First-principles data

Formula  Symmetry  Functional  Remark  ΔEf [eV atom⁻¹]
Sc4TiN5  I4/mmm  PET-OMAD-S (machine-learned potential)  -  -2.07
Ba4IrS6  R-3c, #167  DFT-PBEsol  -  -1.63
Ca4Ag3Bi  R-3m  DFT (LDA)  doubtful: it includes the strain energy of another functional's geometry  -0.46
PdSi3P2  P1  BEEF-vdW  -  -0.21
In2CrAlO6  R3, #146  OFR2  -  -2.13
Zr2TiRh3  Immm, #71  r2SCAN-L  doubtful: it includes the strain energy of another functional's geometry  -0.81
Sn3SiSeO7  C2, #5  SCAN+rVV10  doubtful: it includes the strain energy of another functional's geometry  -1.60
Sc2C  P-3m1  SOGGA  doubtful: it includes the strain energy of another functional's geometry  -0.42